monoclinic La3MoO6 (#12)
functional: DFT (r2SCAN)
mean atomic volume: 16.4 Å³ per atom